alpha-gallium mononitride, O–Fe complex (O_N–Fe_Ga), charge +1, spin 5/2, about Cs symmetry, nucleus: Ga with 4 N at 1.94 to 1.95 Å, 3.2 Å from the atom with the most spin by HSE06 (remark: the isotropic part lacks core polarization) -> gallium-69 contact hyperfine constant 5.73 MHz, ⁶⁹Ga anisotropic hyperfine parameter b (A∥ = a + 2b) 1.29 MHz
zinc-blende ZnS (F-43m), P on S's site, charge -1, Td symmetry, local vibrational mode: the highest of 2, 3-fold degenerate by PBEsol at r²SCAN's lattice -> harmonic mode frequency ω (64-site supercell, Brillouin zone sampled at one point) 384 1/cm